{"compound": "Gd-doped zinc-blende GaN (33.3% of cations replaced)", "system": "fully relaxed Ga₃₂Gd₁₆N₄₈ supercell, one special quasi-random structure", "method": "r²SCAN", "remark": "not checked against measurements", "energy relative to the wurtzite phase [meV per formula unit]": 63.5}
{"compound": "zirconium-doped zinc blende Al₀.₇₅Sc₀.₂₅N, 18.8% of cation sites, with vacancy compensation on 6.25% of cation sites", "system": "fully relaxed Al₂₄Sc₁₂Zr₉N₄₈ supercell, one special quasi-random structure", "method": "PBEsol", "remark": "not checked against measurements", "energy relative to the wurtzite phase [meV per formula unit]": 158.3}
{"compound": "zinc-blende-type ZnO alloyed with Li and Ga at cation fractions of 8.33% and 8.33%, respectively", "system": "fully relaxed Zn₄₀Li₄Ga₄O₄₈ supercell, one special quasi-random structure", "method": "r²SCAN", "remark": "not checked against measurements", "energy relative to the wurtzite phase [meV per formula unit]": 1.2}
{"compound": "AlN with 8.33% cation-site Gd doping in the layered-hexagonal (h-BN-type) phase, layers held planar", "system": "fully relaxed Al₄₄Gd₄N₄₈ supercell, one special quasi-random structure", "method": "HSE06 on r²SCAN+rVV10 geometries", "remark": "not checked against measurements", "energy relative to the wurtzite phase [meV per formula unit]": 230.8}
{"compound": "layered hexagonal (held flat) GaN with Sc on 25% of the cation sites", "system": "stress-free, one quasi-random Ga36Sc12N48 cell", "method": "HSE06 on r²SCAN+rVV10 geometries", "remark": "not checked against measurements", "energy relative to the wurtzite phase [meV per formula unit]": 276.1}
{"compound": "rock-salt Al₀.₆₇Sc₀.₃₃N with 18.8% Si substitution and 6.25% compensating cation vacancies (both per cation site)", "system": "fully relaxed Al₂₀Sc₁₆Si₉N₄₈ supercell, one special quasi-random structure", "method": "HSE06 on r²SCAN+rVV10 geometries", "remark": "the same calculation in r2SCAN+rVV10 missed its lab check", "energy relative to the wurtzite phase [meV per formula unit]": 176.9}
{"compound": "B-doped zinc-blende Ga₀.₇₅Sc₀.₂₅N (8.33% of cations replaced)", "system": "fully relaxed Ga₃₂Sc₁₂B₄N₄₈ supercell, one special quasi-random structure", "method": "PBEsol", "remark": "not checked against measurements", "energy relative to the wurtzite phase [meV per formula unit]": 40.9}
{"compound": "rock salt Ga0.75Sc0.25N with Y on 4.17% of the cation sites", "system": "stress-free, one quasi-random Ga34Sc12Y2N48 cell", "method": "LDA", "remark": "the same calculation in r2SCAN+rVV10 missed its lab check", "energy relative to the wurtzite phase [meV per formula unit]": 410.3}
{"compound": "O-doped rock-salt (Fm3̄m) Al₀.₈₃Sc₀.₁₇N with 12.5% O on the anion sublattice and 4.17% charge-compensating vacancies on the cation sublattice", "system": "fully relaxed Al₃₈Sc₈N₄₂O₆ supercell, one special quasi-random structure", "method": "r²SCAN", "remark": "the same calculation in r2SCAN+rVV10 missed its lab check", "energy relative to the wurtzite phase [meV per formula unit]": 227.3}
{"compound": "Mg-Ti co-doped h-BN-like Al₀.₆₇Sc₀.₃₃N (8.33% Mg, 8.33% Ti of cation sites), constrained to be planar", "system": "fully relaxed Al₂₄Sc₁₆Ti₄Mg₄N₄₈ supercell, one special quasi-random structure", "method": "r²SCAN", "remark": "not checked against measurements", "energy relative to the wurtzite phase [meV per formula unit]": 27.9}
{"compound": "rock-salt GaN with 6.25% of the cations replaced by Be and 2.08% of the N atoms removed for charge neutrality", "system": "fully relaxed Ga₄₅Be₃N₄₇ supercell, one special quasi-random structure", "method": "r²SCAN", "remark": "the same calculation in r2SCAN+rVV10 missed its lab check", "energy relative to the wurtzite phase [meV per formula unit]": 871.4}
{"compound": "zinc-blende-type GaN alloyed with Mg and Ta at cation fractions of 33.3% and 16.7%, respectively", "system": "fully relaxed Ga₂₄Mg₁₆Ta₈N₄₈ supercell, one special quasi-random structure", "method": "r²SCAN", "remark": "not checked against measurements", "energy relative to the wurtzite phase [meV per formula unit]": 62.2}
{"compound": "zinc-blende-type ZnO alloyed with Li and B at cation fractions of 16.7% and 16.7%, respectively", "system": "fully relaxed Zn₃₂Li₈B₈O₄₈ supercell, one special quasi-random structure", "method": "PBEsol", "remark": "not checked against measurements", "energy relative to the wurtzite phase [meV per formula unit]": -5.0}
{"compound": "scandium-doped bulk AlN in the graphite-like hexagonal phase (sheets held planar, 16.7% total doping on a cation basis, alternating doped and undoped sheets)", "system": "relaxed lattice, Al₄₀Sc₈N₄₈ simulation cell", "method": "r²SCAN", "remark": "not checked against measurements", "energy relative to the wurtzite phase [meV per formula unit]": 162.6}
{"compound": "O-doped rock-salt (Fm3̄m) Ga₀.₇₅Sc₀.₂₅N with 6.25% O on the anion sublattice and 2.08% charge-compensating vacancies on the cation sublattice", "system": "fully relaxed Ga₃₅Sc₁₂N₄₅O₃ supercell, one special quasi-random structure", "method": "HSE06 on r²SCAN+rVV10 geometries", "remark": "the same calculation in r2SCAN+rVV10 missed its lab check", "energy relative to the wurtzite phase [meV per formula unit]": 491.0}
{"compound": "zirconium-doped zinc blende AlN, 18.8% of cation sites, with vacancy compensation on 6.25% of cation sites", "system": "fully relaxed Al₃₆Zr₉N₄₈ supercell, one special quasi-random structure", "method": "r²SCAN+rVV10", "remark": "not checked against measurements", "energy relative to the wurtzite phase [meV per formula unit]": 107.4}
{"compound": "Mg-doped rocksalt ZnO with 50% of the cation sites substituted", "system": "fully relaxed Zn₂₄Mg₂₄O₄₈ supercell, one special quasi-random structure", "method": "PBEsol", "remark": "the same calculation in r2SCAN+rVV10 missed its lab check", "energy relative to the wurtzite phase [meV per formula unit]": -3.8}
{"compound": "Ge-doped layered hexagonal Al₀.₇₅Sc₀.₂₅N with charge-compensating cation vacancies (Ge on 12.5%, vacancies on 4.17% of cation sites), layers held flat", "system": "fully relaxed Al₂₈Sc₁₂Ge₆N₄₈ supercell, one special quasi-random structure", "method": "r²SCAN", "remark": "not checked against measurements", "energy relative to the wurtzite phase [meV per formula unit]": 163.3}
{"compound": "zinc-blende-type AlN alloyed with Zn and Zr at cation fractions of 4.17% and 4.17%, respectively", "system": "fully relaxed Al₄₄Zn₂Zr₂N₄₈ supercell, one special quasi-random structure", "method": "LDA", "remark": "not checked against measurements", "energy relative to the wurtzite phase [meV per formula unit]": 56.6}
{"compound": "Zn-Hf co-doped h-BN-like GaN (12.5% Zn, 12.5% Hf of cation sites), constrained to be planar", "system": "fully relaxed Ga₃₆Zn₆Hf₆N₄₈ supercell, one special quasi-random structure", "method": "HSE06 on r²SCAN+rVV10 geometries", "remark": "not checked against measurements", "energy relative to the wurtzite phase [meV per formula unit]": 313.7}
{"compound": "Lu-doped rocksalt Al₀.₆₇Sc₀.₃₃N with 16.7% of the cation sites substituted", "system": "fully relaxed Al₂₄Sc₁₆Lu₈N₄₈ supercell, one special quasi-random structure", "method": "r²SCAN+rVV10", "remark": "this method missed its lab check", "energy relative to the wurtzite phase [meV per formula unit]": 51.9}
{"compound": "Zn-Zr co-doped h-BN-like AlN (16.7% Zn, 16.7% Zr of cation sites), constrained to be planar", "system": "fully relaxed Al₃₂Zn₈Zr₈N₄₈ supercell, one special quasi-random structure", "method": "r²SCAN", "remark": "not checked against measurements", "energy relative to the wurtzite phase [meV per formula unit]": 177.4}
{"compound": "rock salt AlN with Ga on 16.7% of the cation sites", "system": "stress-free, one quasi-random Al40Ga8N48 cell", "method": "PBEsol", "remark": "the same calculation in r2SCAN+rVV10 missed its lab check", "energy relative to the wurtzite phase [meV per formula unit]": 341.8}
{"compound": "rock-salt AlN with 6.25% Si substitution and 2.08% compensating cation vacancies (both per cation site)", "system": "fully relaxed Al₄₄Si₃N₄₈ supercell, one special quasi-random structure", "method": "r²SCAN+rVV10", "remark": "this method missed its lab check", "energy relative to the wurtzite phase [meV per formula unit]": 301.5}
{"compound": "zinc-blende-type GaN alloyed with Mg and Nb at cation fractions of 33.3% and 16.7%, respectively", "system": "fully relaxed Ga₂₄Mg₁₆Nb₈N₄₈ supercell, one special quasi-random structure", "method": "LDA", "remark": "not checked against measurements", "energy relative to the wurtzite phase [meV per formula unit]": 54.7}
{"compound": "Er-doped rocksalt AlN with 50% of the cation sites substituted", "system": "fully relaxed Al₂₄Er₂₄N₄₈ supercell, one special quasi-random structure", "method": "r²SCAN+rVV10", "remark": "this method missed its lab check", "energy relative to the wurtzite phase [meV per formula unit]": 195.7}
{"compound": "layered hexagonal (held flat) GaN with Be on 2.08% of the cation sites and O on 2.08% of the anion sites", "system": "stress-free, one quasi-random Ga47BeN47O cell", "method": "r²SCAN+rVV10", "remark": "not checked against measurements", "energy relative to the wurtzite phase [meV per formula unit]": 477.4}
{"compound": "zinc blende AlN with In on 25% of the cation sites", "system": "stress-free, one quasi-random Al36In12N48 cell", "method": "HSE06 on r²SCAN+rVV10 geometries", "remark": "not checked against measurements", "energy relative to the wurtzite phase [meV per formula unit]": 41.1}
{"compound": "Mg/Hf co-doped rocksalt GaN with 16.7% Mg and 16.7% Hf on the cation sites", "system": "fully relaxed Ga₃₂Mg₈Hf₈N₄₈ supercell, one special quasi-random structure", "method": "r²SCAN", "remark": "the same calculation in r2SCAN+rVV10 missed its lab check", "energy relative to the wurtzite phase [meV per formula unit]": 449.5}
{"compound": "Ca/Hf co-doped rocksalt AlN with 4.17% Ca and 4.17% Hf on the cation sites", "system": "fully relaxed Al₄₄Ca₂Hf₂N₄₈ supercell, one special quasi-random structure", "method": "r²SCAN+rVV10", "remark": "this method missed its lab check", "energy relative to the wurtzite phase [meV per formula unit]": 294.1}
{"compound": "AlN with 83.3% cation-site Ga doping in the layered-hexagonal (h-BN-type) phase, layers held planar", "system": "fully relaxed Ga₄₀Al₈N₄₈ supercell, one special quasi-random structure", "method": "r²SCAN+rVV10", "remark": "not checked against measurements", "energy relative to the wurtzite phase [meV per formula unit]": 463.3}
{"compound": "Mg-Mo co-doped h-BN-like AlN (12.5% Mg, 4.17% Mo of cation sites), constrained to be planar", "system": "fully relaxed Al₄₀Mg₆Mo₂N₄₈ supercell, one special quasi-random structure", "method": "PBEsol", "remark": "not checked against measurements", "energy relative to the wurtzite phase [meV per formula unit]": 99.8}